La3PdGa5O14 [P321, No. 150], electron carriers; HSE06 with spin–orbit coupling (remark: The electrons are so heavy that they may hop rather than move in bands, which the calculation assumes); maximum S²σ/τ at 300 K: 9.9 ×10¹⁰ W/(m K² s); maximum S²σ/τ at 600 K: 12 ×10¹⁰ W/(m K² s); maximum S²σ/τ at 900 K: 13 ×10¹⁰ W/(m K² s)
Ti3Ir2Ga3 [P-62m, No. 189]; PBEsol with spin–orbit coupling; ħΩ_p: 2.1 eV; rms electron speed at EF: 0.29 ×10⁶ m/s; total DOS at the Fermi level (both spins): 0.31 per eV per atom; λep: 0.32; λtr: 0.37; median phonon energy weighted by α_tr²F(ω)/ω: 18 meV
Na2PtS2 [Cmc21, No. 36], electron carriers; r2SCAN with spin–orbit coupling; S (600 K, doping 1e+18 cm⁻³): -683 μV K⁻¹; S (600 K, doping 1e+19 cm⁻³): -485 μV K⁻¹; S (600 K, doping 1e+20 cm⁻³): -290 μV K⁻¹; S (600 K, doping 1e+21 cm⁻³): -122 μV K⁻¹
Sr7H12Br2 [P-6, No. 174]; r²SCAN; highest polar longitudinal optical phonon frequency: 1064 cm^-1
Ag2HfAs2O6 [C2/m, No. 12], positive charge carriers (holes); r2SCAN with spin–orbit coupling; S (900 K, doping 1e+18 cm⁻³): 666 μV K⁻¹; S (900 K, doping 1e+19 cm⁻³): 469 μV K⁻¹; S (900 K, doping 1e+20 cm⁻³): 276 μV K⁻¹; S (900 K, doping 1e+21 cm⁻³): 114 μV K⁻¹
CaCuGeO4·H2O [P21/c, No. 14]; r²SCAN; highest phonon frequency ω_max: 3348 cm^-1; ωLO,max at Γ: 3348 cm^-1; average phonon frequency: 630 cm^-1; θD (from mean phonon frequency): 1209 K; maximum phonon gap: 1141 cm^-1; ZPVE: 117.2 meV atom⁻¹
Nb2PtSe2S4 [C2/m], at 300 K; r2SCAN+rVV10; frequency ω at which the normalized cumulative κL reaches 50%: 46 cm^-1; frequency ω at which the normalized cumulative κL reaches 90%: 162 cm^-1
RbCrSe2 [R3m, No. 160], temperature: 600 K; r²SCAN; median mean free path of heat-carrying phonons: 7.6 nm; median heat-carrier speed: 2.0 km/s; median relaxation time of heat-carrying phonons: 3.8 ps
CdZnTeSe [R3m, No. 160]; r2SCAN+rVV10; calculated min. direct gap: 1.18 eV; calculated band gap with SOC: 0.94 eV
BaSn2O3 [C2/c, No. 15], positive charge carriers (holes); r2SCAN with spin–orbit coupling; S (300 K, doping 1e+18 cm⁻³): 555 μV K⁻¹; S (300 K, doping 1e+19 cm⁻³): 357 μV K⁻¹; S (300 K, doping 1e+20 cm⁻³): 165 μV K⁻¹; S (300 K, doping 1e+21 cm⁻³): 35 μV K⁻¹
ordered InAs0.75P0.25 [P-43m, No. 215], P 2p level, reference: CoP, in space group 62; r²SCAN; core-electron binding energy (CEBE) measured from the VB top: 127.79 eV; core-level shift (CLS): -1.71 eV; initial-state CLS: -1.92 eV; final-state screening contribution to the chemical shift: 0.21 eV
MgAlF5·2H2O [Imma]; r²SCAN (remark: without LO-TO splitting); highest-frequency Γ mode without LO–TO splitting: 3668 cm^-1